DFT results

Within PBEsol, Cs2B2ZrO6 [R-3m] (remark: doubtful: it relaxed to a cell whose proportions differ from the given one's by over 8%; without LO-TO splitting) is found to have a highest Γ-point phonon frequency of 1179 cm^-1.

zinc-blende BeS [F-43m] (+1.5% biaxial strain in the (110) plane) was studied in PBEsol, where its atomic volume equals 14 Å³/atom.

WC-type ZrTe was studied in HSE06, where its frequency of the lowest Γ-point optical mode (negative values denote imaginary frequencies) equals 208.4 cm^-1.

Within PBEsol, FeRh3Ga2 [P4/mmm] is found to have a computed electronic band gap of 0.0 eV.

Within PET-OMat-S (machine-learned potential), TiZnIn2 [P4/mmm] is found to have a polycrystalline shear modulus in the Voigt-Reuss-Hill approximation of 40.21 GPa, a VRH-averaged elastic modulus E of 103.2 GPa, an elastic stiffness coefficient c11 of 130.5 GPa, an elastic stiffness coefficient c12 of 52.20 GPa, an elastic stiffness coefficient c13 of 54.17 GPa and an elastic stiffness coefficient c33 of 131.5 GPa.

PtAu4 [I4/m] was studied in PBEsol (remark: without LO-TO splitting), where its highest Γ-point phonon frequency equals 145 cm^-1.

Within HSE06, Mo2Ru3Cu2Rh [Amm2] is found to have a formation enthalpy of 0.1 eV/atom.

GaAlSb2 [Pmn21] was studied in LMBJ, where its harmonic mean of the directional hole effective masses equals 0.193 m₀.

Ta2WO8 [Cm] was studied in r2SCAN, where its m_e* equals 0.84 m₀.

Within HSEsol, Sc2FePd [P4/mmm] is found to have a density of states within about 0.4 eV of the Fermi energy of 0.199 states/eV per atom and a highest phonon frequency at q = 0 for the cell used in the calculation of 346.8 cm^-1.

ZnPd2Al4 [Cmmm] was studied in PBEsol, where its frequency of the lowest Γ-point optical mode (negative values denote imaginary frequencies) equals 92.02 cm^-1, its λ_ep equals 0.376 and its mean free path l_e of conduction electrons at room temperature equals 13.63 nm.

BaGa2B2O7 [R32] was studied in HSE06, where its formation enthalpy equals -2.4 eV/atom.